Computed values

Rb2As3 (rubidium arsenide) [Fmmm], electron carriers / HSE06+SOC / S at carrier concentration 1e+18 cm⁻³ and T = 900 K -155 μV K⁻¹ / S at carrier concentration 1e+19 cm⁻³ and T = 900 K -560 μV K⁻¹ / S at carrier concentration 1e+20 cm⁻³ and T = 900 K -380 μV K⁻¹ / S at carrier concentration 1e+21 cm⁻³ and T = 900 K -194 μV K⁻¹
3R-CaGe2 [R-3m], mobile holes (h⁺) / HSE06+SOC / S at carrier concentration 1e+18 cm⁻³ and T = 900 K -48 μV K⁻¹ / S at carrier concentration 1e+19 cm⁻³ and T = 900 K -48 μV K⁻¹ / S at carrier concentration 1e+20 cm⁻³ and T = 900 K -43 μV K⁻¹ / S at carrier concentration 1e+21 cm⁻³ and T = 900 K 21 μV K⁻¹
NaC3H2O3N3·H2O [P-1], mobile holes (h⁺) / HSE06+SOC (remark: The holes are so heavy that they may hop rather than move in bands, which the calculation assumes) / S at carrier concentration 1e+18 cm⁻³ and T = 900 K 821 μV K⁻¹ / S at carrier concentration 1e+19 cm⁻³ and T = 900 K 623 μV K⁻¹ / S at carrier concentration 1e+20 cm⁻³ and T = 900 K 424 μV K⁻¹ / S at carrier concentration 1e+21 cm⁻³ and T = 900 K 223 μV K⁻¹
CaAl4Si2O10(OH)2 [Cc], holes / r2SCAN+SOC (remark: The holes are so heavy that they may hop rather than move in bands, which the calculation assumes) / S at carrier concentration 1e+18 cm⁻³ and T = 900 K 837 μV K⁻¹ / S at carrier concentration 1e+19 cm⁻³ and T = 900 K 638 μV K⁻¹ / S at carrier concentration 1e+20 cm⁻³ and T = 900 K 440 μV K⁻¹ / S at carrier concentration 1e+21 cm⁻³ and T = 900 K 239 μV K⁻¹
10H-SiC [P3m1], mobile holes (h⁺) / r2SCAN+SOC / S at carrier concentration 1e+18 cm⁻³ and T = 900 K 742 μV K⁻¹ / S at carrier concentration 1e+19 cm⁻³ and T = 900 K 543 μV K⁻¹ / S at carrier concentration 1e+20 cm⁻³ and T = 900 K 346 μV K⁻¹ / S at carrier concentration 1e+21 cm⁻³ and T = 900 K 159 μV K⁻¹
Bi4GeSe7 [P-3m1], electrons / r2SCAN+SOC (remark: The undoped crystal's own electrons and holes change the coefficient by 10 μV/K or more up to 10¹⁸ per cm³ at 300 K, up to 10¹⁹ at 600 K and up to 10¹⁹ at 900 K, and the second set's often at heavier doping and lower temperature too. Those values hang on the gap, and on giving electrons and holes the same relaxation time. r2SCAN usually makes a gap too narrow. HSE06 gives these bands a gap of 0.23 eV) / S at carrier concentration 1e+18 cm⁻³ and T = 900 K -49 μV K⁻¹
La2O2(O2) [C2/m], mobile holes (h⁺) / HSE06+SOC / S at carrier concentration 1e+18 cm⁻³ and T = 900 K 870 μV K⁻¹ / S at carrier concentration 1e+19 cm⁻³ and T = 900 K 672 μV K⁻¹ / S at carrier concentration 1e+20 cm⁻³ and T = 900 K 474 μV K⁻¹ / S at carrier concentration 1e+21 cm⁻³ and T = 900 K 277 μV K⁻¹
Ba2Se3S [P1], holes / r2SCAN+SOC (remark: The undoped crystal's own electrons and holes change the coefficient by 10 μV/K or more up to 10¹⁹ per cm³ at 900 K, and the second set's often at heavier doping and lower temperature too. Those values, of which some even have their sign reversed, hang on the gap, and on giving electrons and holes the same relaxation time. r2SCAN usually makes a gap too narrow. HSE06 gives these bands a gap of 1.67 eV) / S at carrier concentration 1e+18 cm⁻³ and T = 900 K -27 μV K⁻¹